Simulation summary

crystal, symmetry, case, lab value, functional, remark, result
Y₄Hf₃SnO₁₄ (yttrium hafnium tin oxide), "R3̄m, No. 166", -, -, DFT (PBEsol), -, hole mass (harmonic mean over directions) 1.093 m_e
NbCoTe₂ (niobium cobalt telluride), "P2₁/c, No. 14", "ultrathin sheet, 2 layers", -, PBE+D3(BJ), -, theoretical band gap 0.00 eV
zinc-blende mercury selenide(110) slab, -, 10.9 Å film, HgSe (F-43m): ionisation energy 5.8 eV (photoelectric threshold), WC, -, ionization potential 5.29 eV
Ti2NbMoSi8, C222, -, -, DFT (PBE), -, volume 14.1 Å³/atom
InGaAl₂O₆ (indium gallium aluminum oxide), "R3, No. 146", -, -, vdW-DF-cx, -, energy of mixing from InAlO3 and GaAlO3 in the R32 structure 2.888 meV/atom
ordered W₀.₅Mo₀.₅N, "Pmc2₁, No. 26", "neutral V_N (next to 4 Mo and 2 W), 32-atom cell, from the pure elements", -, r2SCAN meta-GGA, -, formation energy 2.20 eV
beta-germanium nitride(0001) slab, -, 7.7 Å film, -, LAK, -, theoretical smallest direct gap 1.327 eV
shandite Rh₃Sn₂S₂, "R3̄m, No. 166", "Fe_Rh, 16.7% Fe", -, r²SCAN+rVV10, doubtful, density of states within about 0.4 eV of the Fermi level 0.369 states/eV per atom
HfSnO₄ (hafnium tin oxide), "P2/c, No. 13", -, -, MACE-MPA-0+D3(BJ) (machine-learned potential), -, highest zone-centre vibration of the computed cell 723.9 cm⁻¹
ZnTe, F-43m, -, band gap 2.26 eV (bulk), HSE06@PBE, -, theoretical band gap 2.23 eV
ordered Ge₁.₅Si₁.₅N₄, "P6̄, No. 174", -, -, HSE06 hybrid DFT, -, theoretical band gap 4.50 eV
monoclinic InGaO₃(001) slab, -, 11.9 Å film, -, DFT (PBE), -, surface energy 1.26 J/m2
HfSSe, P3m1, -, -, HSE06@PBE, -, theoretical band gap 1.36 eV
Ba₂Sn₂HfZr₃O₁₂, "Cm, No. 8", -, -, DFT (PBEsol), -, volume 14.5 Å³/atom
B-Ta2O5, C2/c, "(001) surface, 5.4 Å film", Ta2O5 (phase not stated): electron affinity 3.3 eV, HSE06@PBE, -, electron affinity 4.16 eV
indium(I) chloride(001) slab, "Cmcm, No. 63", 15.8 Å film, -, HSE06@PBE, -, theoretical smallest direct gap 2.292 eV
FeB-type TiSi, Pnma, "(100) surface, 6.5 Å film", -, DFT (PBEsol), -, work function 3.01 eV
GeSi₂C₂Sn, "I4̄m2, No. 119", -, -, r2SCAN meta-GGA, -, density of states within about 0.2 eV of the Fermi level 0.079 states/eV per atom
Si2CGe, Pmm2, "neutral Si vacancy (next to 2 C), 32-atom cell, from the pure elements", -, DFT (PBEsol), -, formation energy 1.52 eV
Hf3N2, R3m, "(11-20) surface, 4.8 Å film", -, DFT (PBE), -, mean distance to the nearest neighbour 2.098 Å; distance between the film's outermost nuclei 3.212 Å; shortest distance between two atoms 1.997 Å
Ge₂BiSb₃Te₈, "Pm, No. 6", "ultrathin sheet, 2 layers", -, DFT-LDA, doubtful, work function 5.20 eV
BeAlB (beryllium aluminum boride), "F4̄3m, No. 216", "(110) slab, 3.5 Å film", -, PBE+D3(BJ), doubtful, work function 3.99 eV
aluminum niobate, "Pbcn, No. 60", "Zn_Al, 1 in 8", -, r2SCAN meta-GGA, -, net spin moment of the cell 1 μB; largest spin moment on one atom 0.095 μB
ordered Sn₀.₂₅Si₀.₂₅Ge₀.₅, "P3m1, No. 156", "Sb_Ge (next to 1 Ge and 3 Sn), 1 in 18", -, r²SCAN+rVV10, -, density of states within about 0.4 eV of the Fermi level 0.137 states/eV per atom